Ca<sub>2</sub>SSe (R-3m), under uniaxial strain of +0.75% in the [0001] direction
functional: DFT-PBEsol
strain energy per atom: 0.314 meV per atom
axial stress under uniaxial loading (tensile positive): 0.586 GPa